[r2SCAN] SrIrCu in Imma, orthorhombic: volume = 18.6 Å³ per atom
[r2SCAN] SrCaPd in P2_1/c, monoclinic: volume = 31.8 Å³ per atom
[r2SCAN+rVV10] RbTl3U2Se6 in C2/m, monoclinic: volume = 31.4 Å³ per atom
[r2SCAN] Ti3NbIn2N2 in P3m1, trigonal: volume = 14.6 Å³ per atom
[r2SCAN+rVV10] Cs2GeTe3 in C2/m, monoclinic: volume = 44.0 Å³ per atom
[r2SCAN] La3Co7Zn2 in R-3m, rhombohedral: volume = 16.4 Å³ per atom
[r2SCAN] Sc3Ni2Zn3 in P-62m: volume = 16.5 Å³ per atom
[r2SCAN] Ba2YCu2F11 in P3_2, trigonal: volume = 14.5 Å³ per atom
[r2SCAN] Hf2MoAl in P4/mmm, tetragonal: volume = 18.4 Å³ per atom
[r2SCAN+rVV10] RbTaH2Cl8 in P-1, triclinic: volume = 25.9 Å³ per atom
[r2SCAN] AgHfO(PO4) in C2/c, monoclinic: volume = 13.1 Å³ per atom
[r2SCAN] Pd2CuIn in I4/mmm, tetragonal: volume = 15.2 Å³ per atom